DFT results

compound & space group & case & method & remark & scandium–carbon distance for the 3 closest carbon neighbors [Å] & harmonic scandium–carbon stretch constant for the 3 closest carbon atoms [eV/Å²] & distance between Sc and its 4th closest C neighbour [Å] & spring constant along the line from scandium to the 4th closest carbon atom [eV/Å²] \\
\hline
4H-SiC & P63mc & Sc on Si's site, 4H polytype, quasi-cubic (k) Si site, charge -1 & HSE06 & from a small supercell, whose images affect the defect strongly & 2.08 & 11.8 & 2.13 & 9.8 \\